| formula | symmetry | system | theory | remark | result |
|---|---|---|---|---|---|
| gas-phase reaction e + AlS → Al⁺ + S + 2e | - | - | PBE0-D3(BJ)//ωB97X-D3(BJ) | not checked against measurements | minimum energy thermochemically required for the reaction at 0 K 10.28 eV |
| the gas-phase dissociative electron attachment e⁻ + Nb(NtBu)(NEt2)3 → Nb(NtBu)(NEt2)2⁻ + NEt2 | - | - | r²SCAN-D4//ωB97X-D3(BJ) | not checked against measurements | minimum energy thermochemically required for the reaction at 0 K 2.99 eV |
| the gas-phase reaction Ti(OEt)4 + H2S → Ti(OEt)3(SH) + EtOH | - | - | transition-state theory on ωB97M(2)//PBE0-D3(BJ) | not checked against measurements; the saddle lies below the separated products; the barrier from the reactants' complex may be much higher | log10 of the rate per molecule in s⁻¹ at a co-reactant partial pressure of 100 Pa and 200 °C -1.6; log10 of the rate per molecule in s⁻¹ at a co-reactant partial pressure of 100 Pa and 300 °C -1.0; log10 of the rate per molecule in s⁻¹ at a co-reactant partial pressure of 100 Pa and 400 °C -0.6 |
| β-Si3N4(0001) with 6.0 Si-H and 6.0 NH per nm² | - | reaction Si-H* + HfCl4 → Si-HfCl3* + HCl, 1.50 nm² cell, gas at 10 Pa | transition-state theory on rev-vdW-DF2//r²SCAN+rVV10 | this method missed its lab check on sticking probabilities; with estimated vibrations | log10 of the net rate per site in s⁻¹ at 150 °C, for this reaction in the absence of competing ones -21.4; log10 of the net rate per site in s⁻¹ at 250 °C, for this reaction in the absence of competing ones -17.5; log10 of the net rate per site in s⁻¹ at 350 °C, for this reaction in the absence of competing ones -14.9; log10 of the net rate per site in s⁻¹ at 450 °C, for this reaction in the absence of competing ones -13.0 |
| zinc-blende aluminium arsenide | F-43m, No. 216 | cobalt-for-aluminum substitution (Co_Al), charge -1, 3 unpaired electrons, no free-carrier scattering, 1e20 defects/cm³ | PBEsol (partly with r²SCAN force constants) + T-matrix and Boltzmann transport | the same calculation in r2SCAN missed its lab check on dopants that give free carriers; leaves out scattering by the defect's spin or reorientation | phonon thermal conductivity at 300 K with the defect's mass mismatch but unchanged force constants 57.2 W/(m·K) |
| In_6 cluster adsorbed on W(110) | - | unreacted with the surface | RPBE | the same calculation in r2SCAN+rVV10 missed its lab check; a larger cell may hold a lower, longer shape | energy of the heaped or upright form less the flat-lying form 0.76 eV |
| w-ZnO:Mg with Mg at 33.3% of cation sites | - | (0001) film at +2% biaxial strain, one quasi-random Zn32Mg16O48 cell | r²SCAN+rVV10 | not checked against measurements | √(C_33^D/ρ) 6.36 km/s |
| AlN(0001), with NH2 on three in four of the top Al atoms and NH3 on the rest | - | ethanol adsorbed, 1.00 nm² cell | transition-state theory on HSE06-D3(BJ)//r²SCAN+rVV10 | not checked against measurements; the polar slab has an unscreened field | Arrhenius activation energy of molecular desorption at 250 °C 0.35 eV; base-10 logarithm of the rate constant for desorption of the intact molecule in s⁻¹ at 150 °C 12.0; base-10 logarithm of the rate constant for desorption of the intact molecule in s⁻¹ at 250 °C 12.8 |
| OsAl | Pm-3m | jump of one host Os atom into a neighboring Os vacancy, 3 Å jump with fractional vector 1, 0, 0 | RPBE + a wind-force scattering model | the same calculation in r2SCAN missed its lab check; its sign is often wrong in transition metals | wind effective charge–resistivity product K for current along the hop direction (negative if the atom is pushed with the electrons) -94 μΩ-cm |
| Al(CH2CHCH2)I* dissociation into AlI* and CH2CHCH2* on the Al/Co-terminated CoAl(110) surface | - | - | harmonic transition-state theory on optB88-vdW//rev-vdW-DF2 | the same calculation in rev-vdW-DF2 missed its lab check on barriers; an earlier saddle may be higher | 200 °C forward rate constant, log10(k/s⁻¹) 10.2; 300 °C forward rate constant, log10(k/s⁻¹) 10.8; 400 °C forward rate constant, log10(k/s⁻¹) 11.1; lg(k_rev/s⁻¹) at 300 °C, site-normalised, unit coverages 8.9 |
| SiC (carborundum) | P63mc, No. 186 | struck C lattice atom, 4H polytype, on one of the polytype's inequivalent sites, bonded to 4 Si, 192-atom cell at 0 K, kicked about 3° off the line of one of its bonds, towards that neighbour, 3° from pointing at a bonded neighbour, 68° from the c axis, on a line that passes 0.1 Å from the Si atom 1.9 Å ahead | r²SCAN molecular dynamics | - | max. PKA displacement (E_PKA = 35.7 eV) 1.75 Å; max. PKA displacement (E_PKA = 39.1 eV) 1.83 Å; max. PKA displacement (E_PKA = 42.8 eV) 1.93 Å |
| gaseous Sr(C5Me5) | - | name: (pentamethylcyclopentadienyl)strontium | B2GP-PLYP-D3(BJ)//ωB97X-D3(BJ) | not checked against measurements | vertical ionisation energy (VIE) 4.74 eV; AIE 4.67 eV; vertical electron affinity EA_v 0.67 eV; AEA 0.75 eV; anion vertical detachment energy 0.78 eV |
| gaseous iodoethane (EtI) | - | I atom (bonded to C), isolated molecule | HSE06 ΔSCF on r²SCAN+rVV10 geometries | - | I 3d5/2 binding energy (referenced to the vacuum level, calibrated to one measured line) 626.35 eV; I 3d5/2 BE shift (reference: I attached to H in HI vapor) -1.21 eV |
| amorphous SiO2 surface model (OH coverage = 4.1 nm⁻²) | - | band of the twist of CH2 bonded to two C (one mode per cell) at the reacting site after the step O-H* + Si(nPr)(OMe)3 → O-Si(nPr)(OMe)2* + MeOH, 1.5 nm² cell | r²SCAN+rVV10 | one small patch, and a learned potential made the glass; the product may have lower forms | contribution of the assigned motion to the band 67 % |
| clean Si-Co-Si trilayer-terminated CoSi2(111) | - | O atom (bonded to H and C) of intact adsorbed EtCOOH, coverage 0.91 per nm² | r²SCAN ΔSCF on r²SCAN+rVV10 geometries | its lab check passed, but had no case like this; at best metastable, as a reacted form is lower | BE(O 1s) relative to the Fermi edge with single-line experimental calibration 533.44 eV |
| non-polar orthorhombic (Pbcn) Hf0.5Zr0.5O2 with Al on 12.5% of the cation sites and F on 6.25% of the anion sites | - | stress-free, one quasi-random Hf14Zr14Al4O60F4 cell | r²SCAN+rVV10 | - | volume per cation 33.61 Å³ |